DFT results

polar orthorhombic (Pca21) Hf0.5Zr0.5O2 with Sr on 3.12% of the cation sites, compensating vacancies on 1.56% of the O sites and uncompensated vacancies on 3.12% of the O sites, stress-free, one quasi-random Zr16Hf15SrO61 cell, single domain, axis 1 the long one and 3 along the polarization as counted from fluorite by HSE06 (remark: not checked against measurements) → d33 -1.5 pm/V, d31 -2.0 pm/V, d32 -1.9 pm/V, d15 1.1 pm/V, d24 8.1 pm/V, d33,f with in-plane substrate clamping, along c -2.68 pm/V
cation-codoped polar orthorhombic HfO2 containing Mg (3.12% of cation sites) and W (3.12% of cation sites), stress-free, one Hf30MgWO64 SQS, monodomain, 1 = long axis, 3 = polarization direction with fluorite as the nonpolar reference by r2SCAN+rVV10 (remark: not checked against measurements) → d33 -2.0 pm/V, d31 -3.7 pm/V, d32 -1.7 pm/V, d15 -3.1 pm/V, d24 6.7 pm/V, d33,f with in-plane substrate clamping, along c -3.62 pm/V
polar orthorhombic (Pca21) ZrO2 with La on 3.12% of the cation sites and H on 1.56% of the anion sites, stress-free, one quasi-random Zr31LaO63H cell, single domain, axis 1 the long one and 3 along the polarization as counted from fluorite by r²SCAN (remark: not checked against measurements) → d33 -2.0 pm/V, d31 -4.1 pm/V, d32 -2.8 pm/V, d15 -4.0 pm/V, d24 8.1 pm/V, d33,f with in-plane substrate clamping, along c -4.03 pm/V
cation–anion codoped Pca2₁ Hf0.5Zr0.5O2 (Ga on 3.12% of cation sites, F on 1.56% of anion sites), stress-free, one Zr16Hf15GaO63F SQS, monodomain, 1 = long axis, 3 = polarization direction with fluorite as the nonpolar reference by GGA-PBEsol (remark: not checked against measurements) → d33 -2.2 pm/V, d31 -3.4 pm/V, d32 -2.3 pm/V, d15 -4.1 pm/V, d24 9.0 pm/V, d33,f with in-plane substrate clamping, along c -3.97 pm/V
cation–anion codoped Pca2₁ HfO2 (Y on 6.25% of cation sites, H on 3.12% of anion sites), stress-free, one Hf30Y2O62H2 SQS, monodomain, 1 = long axis, 3 = polarization direction with fluorite as the nonpolar reference by GGA-PBEsol (remark: not checked against measurements) → d33 -2.0 pm/V, d31 -2.3 pm/V, d32 -1.9 pm/V, d15 -2.2 pm/V, d24 7.2 pm/V, d33,f with in-plane substrate clamping, along c -3.41 pm/V
polar orthorhombic (Pca21) ZrO2 with Y on 6.25% of the cation sites and Cl on 3.12% of the anion sites, stress-free, one quasi-random Zr30Y2O62Cl2 cell, single domain, axis 1 the long one and 3 along the polarization as counted from fluorite by GGA-PBEsol (remark: not checked against measurements) → d33 -3.9 pm/V, d31 -2.1 pm/V, d32 -3.7 pm/V, d15 -3.2 pm/V, d24 9.4 pm/V, d33,f with in-plane substrate clamping, along c -5.77 pm/V
cation-codoped polar orthorhombic HfO2 containing Ba (3.12% of cation sites) and Mo (3.12% of cation sites), stress-free, one Hf30BaMoO64 SQS, monodomain, 1 = long axis, 3 = polarization direction with fluorite as the nonpolar reference by LDA (remark: not checked against measurements; uncertain, as one strain is very soft; functionals disagree widely) → d33 -3.2 pm/V